Simulation summary

HSE gives S migration by the vacancy mechanism in zinc-blende InP (space group F-43m) (path: the lowest for long-range travel, on P's site, paired with a vacancy of P, charge +2) (remark: the pair may not be bound; the same calculation in r2SCAN missed its lab check) a lowest eigenvalue of the saddle-point elastic dipole tensor relative to the orientation-averaged ground state (positive for lattice expansion) of -2.4 eV, an intermediate principal value of the saddle-point elastic dipole tensor relative to the orientation-averaged ground state (positive = expansive) of -1.0 eV and a largest principal value of the saddle-point elastic dipole tensor relative to the orientationally averaged ground-state dipole tensor (positive for lattice expansion) of 12.9 eV.
r²SCAN gives N(i) migration in alpha-BeO (path: the lowest for long-range travel, charge -3) (remark: not checked against measurements) a lowest eigenvalue of the saddle-point elastic dipole tensor relative to the orientation-averaged ground state (positive for lattice expansion) of -2.2 eV, an intermediate principal value of the saddle-point elastic dipole tensor relative to the orientation-averaged ground state (positive = expansive) of 5.7 eV and a largest principal value of the saddle-point elastic dipole tensor relative to the orientationally averaged ground-state dipole tensor (positive for lattice expansion) of 12.2 eV.
HSE gives Pd(i) migration in rutile GeO2 (path: the lowest for long-range travel along one line, charge +2) (remark: not checked against measurements) a lowest eigenvalue of the saddle-point elastic dipole tensor relative to the orientation-averaged ground state (positive for lattice expansion) of -2.8 eV, an intermediate principal value of the saddle-point elastic dipole tensor relative to the orientation-averaged ground state (positive = expansive) of 1.8 eV and a largest principal value of the saddle-point elastic dipole tensor relative to the orientationally averaged ground-state dipole tensor (positive for lattice expansion) of 1.8 eV.
r²SCAN predicts that K migration by the interstitial mechanism in CaF2 (space group Fm-3m) (path: the lowest for long-range travel, charge +1) (remark: not checked against measurements) has a lowest eigenvalue of the saddle-point elastic dipole tensor relative to the orientation-averaged ground state (positive for lattice expansion) of -2.5 eV, an intermediate principal value of the saddle-point elastic dipole tensor relative to the orientation-averaged ground state (positive = expansive) of 4.9 eV and a largest principal value of the saddle-point elastic dipole tensor relative to the orientationally averaged ground-state dipole tensor (positive for lattice expansion) of 9.6 eV.
r²SCAN predicts that the Ga–vacancy pair moving on the W sublattice in W (path: the lowest for long-range travel) (remark: the same calculation in PBEsol missed its lab check) has a lowest eigenvalue of the saddle-point elastic dipole tensor relative to the orientation-averaged ground state (positive for lattice expansion) of -5.1 eV, an intermediate principal value of the saddle-point elastic dipole tensor relative to the orientation-averaged ground state (positive = expansive) of 3.3 eV and a largest principal value of the saddle-point elastic dipole tensor relative to the orientationally averaged ground-state dipole tensor (positive for lattice expansion) of 3.8 eV.
HSE gives W(i) migration in C-type Y2O3 (path: the lowest for long-range travel, charge +2) (remark: the supercell may bias an open shell's anisotropy; not checked against measurements) a lowest eigenvalue of the saddle-point elastic dipole tensor relative to the orientation-averaged ground state (positive for lattice expansion) of -7.7 eV, an intermediate principal value of the saddle-point elastic dipole tensor relative to the orientation-averaged ground state (positive = expansive) of 9.4 eV and a largest principal value of the saddle-point elastic dipole tensor relative to the orientationally averaged ground-state dipole tensor (positive for lattice expansion) of 13.4 eV.
GGA-PBEsol predicts that Cr migration by the interstitial mechanism in anatase TiO2 (space group I41/amd) (path: the lowest for long-range travel, charge +3) (remark: a rival form or path lies close; the supercell may bias an open shell's anisotropy; not checked against measurements) has a lowest eigenvalue of the saddle-point elastic dipole tensor relative to the orientation-averaged ground state (positive for lattice expansion) of -8.1 eV, an intermediate principal value of the saddle-point elastic dipole tensor relative to the orientation-averaged ground state (positive = expansive) of -1.7 eV and a largest principal value of the saddle-point elastic dipole tensor relative to the orientationally averaged ground-state dipole tensor (positive for lattice expansion) of 4.9 eV.
GGA-PBEsol predicts that Br migration by the interstitial mechanism in BN (space group F-43m) (path: the lowest for long-range travel, charge -1) (remark: a rival form or path lies close; not checked against measurements) has a lowest eigenvalue of the saddle-point elastic dipole tensor relative to the orientation-averaged ground state (positive for lattice expansion) of -13.1 eV, an intermediate principal value of the saddle-point elastic dipole tensor relative to the orientation-averaged ground state (positive = expansive) of -7.0 eV and a largest principal value of the saddle-point elastic dipole tensor relative to the orientationally averaged ground-state dipole tensor (positive for lattice expansion) of 10.3 eV.
HSE predicts that C(i) migration in orthorhombic N2 O1 Si2 (space group Cmc21) (path: the lowest for long-range travel, charge 0) (remark: a rival form or path lies close; a doubtful electronic state; not checked against measurements) has a lowest eigenvalue of the saddle-point elastic dipole tensor relative to the orientation-averaged ground state (positive for lattice expansion) of -3.2 eV, an intermediate principal value of the saddle-point elastic dipole tensor relative to the orientation-averaged ground state (positive = expansive) of 0.8 eV and a largest principal value of the saddle-point elastic dipole tensor relative to the orientationally averaged ground-state dipole tensor (positive for lattice expansion) of 10.1 eV.
GGA-PBEsol gives S(i) migration in hexagonal La2O3 (path: the lowest for long-range travel within one plane, charge +2) (remark: a rival form or path lies close; not checked against measurements) a lowest eigenvalue of the saddle-point elastic dipole tensor relative to the orientation-averaged ground state (positive for lattice expansion) of -7.6 eV, an intermediate principal value of the saddle-point elastic dipole tensor relative to the orientation-averaged ground state (positive = expansive) of 4.6 eV and a largest principal value of the saddle-point elastic dipole tensor relative to the orientationally averaged ground-state dipole tensor (positive for lattice expansion) of 21.3 eV.
HSE predicts that the S–vacancy pair moving on the O sublattice in polar orthorhombic HfO2 (space group Pca21) (path: the lowest for long-range travel along one line, charge 0) (remark: a rival form or path lies close; not checked against measurements) has a lowest eigenvalue of the saddle-point elastic dipole tensor relative to the orientation-averaged ground state (positive for lattice expansion) of 4.5 eV, an intermediate principal value of the saddle-point elastic dipole tensor relative to the orientation-averaged ground state (positive = expansive) of 19.4 eV and a largest principal value of the saddle-point elastic dipole tensor relative to the orientationally averaged ground-state dipole tensor (positive for lattice expansion) of 26.1 eV.
HSE gives Cl migration by the interstitial mechanism in θ-Al2O3 (space group C2/m) (path: the lowest for long-range travel along one line, charge +1) (remark: a rival form or path lies close; not checked against measurements) a lowest eigenvalue of the saddle-point elastic dipole tensor relative to the orientation-averaged ground state (positive for lattice expansion) of -10.7 eV, an intermediate principal value of the saddle-point elastic dipole tensor relative to the orientation-averaged ground state (positive = expansive) of -2.8 eV and a largest principal value of the saddle-point elastic dipole tensor relative to the orientationally averaged ground-state dipole tensor (positive for lattice expansion) of 5.6 eV.